First-principles data

| Crystal | Space group | Method | Bulk modulus [GPa] |
|---|---|---|---|
| IrOSc3 | Cmcm, No. 63 | r²SCAN | 132 |
| LuTi2Ga4 | I4/mmm | r²SCAN | 106 |
| GeIn2Te | R-3m, No. 166 | r²SCAN+rVV10 | 28 |
| InNb48Si15 | P1, No. 1 | r²SCAN | 187 |
| PdPt2Bi2 | R-3m | r²SCAN+rVV10 | 128 |
| Co3CuGa4 | Pmmm, No. 47 | r²SCAN | 161 |
| Cu2GeHgSSe3 | Cm, No. 8 | r²SCAN+rVV10 | 70 |
| Li16Mn7O48Te8V | R3, No. 146 | r²SCAN+U | 156 |
| In9Nd11Ni4 | Cmmm, No. 65 | r²SCAN | 62 |
| ordered Mg0.6Hg0.4Se | I-4m2, No. 119 | r²SCAN | 50 |
| MoO5P | P4/n, No. 85 | r²SCAN+U | 54 |
| Ga3Hf4Sb3Zr6 | P-62m, No. 189 | GGA-PBEsol | 124 |
| Ca3InSn3 | P-1, No. 2 | r²SCAN+rVV10 | 44 |
| Ba3O4P2Se4 | P-1, No. 2 | r²SCAN | 36 |
| CuSn2Sb3 | R3m | r²SCAN+rVV10 | 65 |
| ordered TeBrCl | P1, No. 1 | r²SCAN+rVV10 | 14 |